Relaxed structures from a DFT study of AlH3(N(CH3)3) adsorbed on Al-terminated Al3Ti(110) precovered with 3.6 N(CH3)2 per nm²

They can include metastable forms and reference structures, such as a clean host or a free molecule. Learned potentials proposed many of the starting structures, and made any amorphous part.

A slab (Al67C13H42N6Ti18), relaxed in rev-vdW-DF2 with the first 48 atoms held:
146
Lattice="10.842 0 0 -2.7105 12.9145 0 0 0 30" pbc="T T F"
Al 1.355 2.152 6
Al 4.066 2.152 6
Al 6.776 2.152 6
Al 9.487 2.152 6
Al -1.355 6.457 6
Al 1.355 6.457 6
Al 4.066 6.457 6
Al 6.776 6.457 6
Al -1.355 10.762 6
Al 1.355 10.762 6
Al 4.066 10.762 6
Al 6.776 10.762 6
Al 0 0 7.355
Ti 2.711 0 7.355
Al 5.421 0 7.355
Ti 8.132 0 7.355
Ti 0 4.305 7.355
Al 2.71 4.305 7.355
Ti 5.421 4.305 7.355
Al 8.132 4.305 7.355
Al 0 8.61 7.355
Ti 2.711 8.61 7.355
Al 5.421 8.61 7.355
Ti 8.131 8.61 7.355
Al 1.355 2.152 8.71
Al 4.066 2.152 8.71
Al 6.776 2.152 8.71
Al 9.487 2.152 8.71
Al -1.355 6.457 8.71
Al 1.355 6.457 8.71
Al 4.066 6.457 8.71
Al 6.776 6.457 8.71
Al -1.355 10.762 8.71
Al 1.355 10.762 8.71
Al 4.066 10.762 8.71
Al 6.776 10.762 8.71
Ti 0 0 10.066
Al 2.711 0 10.066
Ti 5.421 0 10.066
Al 8.132 0 10.066
Al 0 4.305 10.066
Ti 2.71 4.305 10.066
Al 5.421 4.305 10.066
Ti 8.132 4.305 10.066
Ti 0 8.61 10.066
Al 2.711 8.61 10.066
Ti 5.421 8.61 10.066
Al 8.131 8.61 10.066
Al 1.347 2.146 11.424
Al 4.072 2.142 11.421
Al 6.771 2.143 11.415
Al 9.493 2.145 11.418
Al 1.363 6.449 11.427
Al 4.059 6.449 11.419
Al 6.781 6.451 11.418
Al 9.48 6.451 11.423
Al -1.345 10.76 11.406
Al 1.345 10.759 11.406
Al 4.063 10.76 11.397
Al 6.779 10.761 11.395
Ti 2.711 0.032 12.706
Ti 0 4.34 12.734
Ti 5.42 4.313 12.712
Ti 2.716 8.657 12.718
Ti 8.127 8.66 12.716
Ti 8.133 0.002 12.756
Al 0.01 0.002 12.877
Al 5.413 0.002 12.874
Al 2.707 4.294 12.946
Al 8.135 4.315 12.933
Al 0.001 8.622 12.915
Al 5.422 8.599 13.021
Al 4.076 10.775 14.041
Al 6.766 10.779 14.039
Al 6.798 2.123 14.118
Al 9.468 2.119 14.124
Al 4.091 6.406 14.116
Al 6.745 6.409 14.115
Al -1.35 6.468 14.145
Al -1.366 10.763 14.117
Al 1.369 10.763 14.114
Al 1.359 2.087 14.16
Al 4.068 2.092 14.158
Al 1.353 6.46 14.154
N -0.047 2.013 15.635
N 5.479 2.004 15.635
N 2.762 6.45 15.63
N 8.082 6.48 15.622
N 0.006 10.711 15.616
H 2.859 8.566 15.834
H 7.989 8.6 15.776
H 2.818 12.803 15.848
H 0.02 8.6 15.884
H -0.002 12.815 15.927
H 8.031 12.811 15.867
H 0.007 4.112 15.956
H 5.429 4.097 15.969
H 2.686 4.355 15.968
H 8.165 4.397 16.015
C 7.933 7.708 16.418
C 5.614 0.794 16.466
C 10.663 0.809 16.475
C -0.035 3.178 16.538
C 5.473 3.16 16.546
C 2.734 5.294 16.54
C 2.918 7.661 16.457
C 0.014 9.524 16.483
C -0.002 11.883 16.513
C 8.13 5.351 16.563
H 6.956 7.719 16.94
H 6.602 0.774 16.966
H 9.68 0.795 16.983
H 3.9 7.657 16.969
H -0.88 9.526 17.129
H 0.908 9.534 17.132
H 4.834 0.775 17.246
H 0.84 3.132 17.212
H 4.601 3.112 17.224
H 6.385 3.164 17.169
H 9.898 3.186 17.167
H 3.639 5.279 17.173
H 1.853 5.351 17.206
H 7.241 5.354 17.22
H 9.026 5.427 17.208
H 2.13 7.701 17.231
H 8.732 7.762 17.18
H -0.894 11.861 17.162
H 0.891 11.868 17.163
H 0.605 0.792 17.252
H 7.713 11.196 18.555
H 7.784 8.571 18.999
H -1.039 9.786 19.547
C 7.588 8.419 20.066
Al 7.253 11.293 20.098
H 6.502 8.368 20.224
H 8.057 7.472 20.395
H 5.711 10.984 20.433
C -1.245 9.654 20.618
N 8.132 9.569 20.822
H -0.751 8.733 20.98
H 7.999 12.387 21.018
H -0.857 10.522 21.168
C 7.83 9.423 22.264
H 6.743 9.382 22.398
H 8.289 8.5 22.663
H 8.222 10.294 22.806

A slab (Al67C13H42N6Ti18), relaxed in rev-vdW-DF2 with the first 48 atoms held:
146
Lattice="10.842 0 0 -2.7105 12.9145 0 0 0 30" pbc="T T F"
Al 1.355 2.152 6
Al 4.066 2.152 6
Al 6.776 2.152 6
Al 9.487 2.152 6
Al -1.355 6.457 6
Al 1.355 6.457 6
Al 4.066 6.457 6
Al 6.776 6.457 6
Al -1.355 10.762 6
Al 1.355 10.762 6
Al 4.066 10.762 6
Al 6.776 10.762 6
Al 0 0 7.355
Ti 2.711 0 7.355
Al 5.421 0 7.355
Ti 8.132 0 7.355
Ti 0 4.305 7.355
Al 2.71 4.305 7.355
Ti 5.421 4.305 7.355
Al 8.132 4.305 7.355
Al 0 8.61 7.355
Ti 2.711 8.61 7.355
Al 5.421 8.61 7.355
Ti 8.131 8.61 7.355
Al 1.355 2.152 8.71
Al 4.066 2.152 8.71
Al 6.776 2.152 8.71
Al 9.487 2.152 8.71
Al -1.355 6.457 8.71
Al 1.355 6.457 8.71
Al 4.066 6.457 8.71
Al 6.776 6.457 8.71
Al -1.355 10.762 8.71
Al 1.355 10.762 8.71
Al 4.066 10.762 8.71
Al 6.776 10.762 8.71
Ti 0 0 10.066
Al 2.711 0 10.066
Ti 5.421 0 10.066
Al 8.132 0 10.066
Al 0 4.305 10.066
Ti 2.71 4.305 10.066
Al 5.421 4.305 10.066
Ti 8.132 4.305 10.066
Ti 0 8.61 10.066
Al 2.711 8.61 10.066
Ti 5.421 8.61 10.066
Al 8.131 8.61 10.066
Al 1.361 2.158 11.428
Al 4.059 2.159 11.419
Al 6.783 2.162 11.42
Al 9.478 2.161 11.431
Al -1.346 6.464 11.423
Al 1.348 6.464 11.42
Al 4.071 6.468 11.417
Al 6.769 6.468 11.422
Al -1.367 10.766 11.406
Al 1.351 10.763 11.398
Al 4.068 10.764 11.397
Al 6.788 10.767 11.407
Ti -0.002 4.268 12.738
Ti 5.42 4.298 12.717
Ti 8.131 8.581 12.708
Ti 0.003 12.868 12.718
Ti 5.415 12.87 12.72
Ti 2.708 8.608 12.76
Al 2.706 4.296 12.927
Al -0.01 8.61 12.879
Al 5.429 8.614 12.871
Al 8.13 12.911 12.916
Al 5.419 0.014 13.015
Al 8.133 4.319 12.95
Al 1.364 10.75 14.043
Al 4.053 10.752 14.04
Al 4.091 2.204 14.117
Al 6.749 2.206 14.117
Al 1.371 6.485 14.126
Al 4.049 6.489 14.124
Al -1.344 10.771 14.113
Al 6.764 10.772 14.115
Al 1.351 2.151 14.16
Al 9.485 2.157 14.163
Al -1.361 6.526 14.155
Al 6.772 6.531 14.156
N 2.762 2.147 15.631
N 8.071 2.15 15.639
N 0.041 6.581 15.637
N 5.368 6.628 15.638
N 8.132 10.824 15.614
H 2.874 0.031 15.817
H 7.984 0.033 15.805
H 5.269 8.743 15.818
H 10.836 0.021 15.894
H -0.045 4.481 15.947
H 0.125 8.692 15.873
H 8.139 8.718 15.916
H 2.681 4.237 15.986
H 8.128 4.238 16.007
H 5.434 4.541 15.998
C 2.929 0.929 16.448
C 7.919 0.925 16.447
C -0.008 5.411 16.534
C 0.178 7.779 16.483
C 5.232 7.847 16.455
C 8.146 9.648 16.504
C 8.14 12.009 16.488
C 2.753 3.295 16.551
C 8.067 3.292 16.565
C 5.403 5.485 16.563
H 3.914 0.937 16.952
H 6.933 0.914 16.954
H 1.152 7.772 17.008
H 4.265 7.847 16.993
H 3.681 3.312 17.15
H -1.795 9.668 17.142
H -1.8 12.003 17.122
H 2.148 0.876 17.226
H 8.704 0.871 17.221
H 7.138 3.297 17.165
H 0.879 5.387 17.191
H -0.902 5.464 17.181
H 4.51 5.488 17.213
H 6.295 5.544 17.214
H -0.621 7.805 17.244
H 6.043 7.904 17.201
H 7.266 9.666 17.17
H 7.261 11.996 17.155
H 1.9 3.227 17.25
H 8.921 3.23 17.264
H 4.405 1.502 19.389
H 6.19 1.725 19.37
H 4.154 3.922 19.491
H 5.941 4.135 19.532
C 5.304 1.588 20.015
C 5.034 3.989 20.145
H 5.415 0.67 20.603
H 4.91 4.84 20.827
H 2.334 2.525 20.89
N 5.149 2.741 20.934
H 7.245 3.001 21.25
C 6.324 2.83 21.834
Al 3.436 2.497 22.071
H 6.416 1.895 22.4
H 6.174 3.659 22.536
H 3.75 1.072 22.743
H 3.525 3.805 23.002
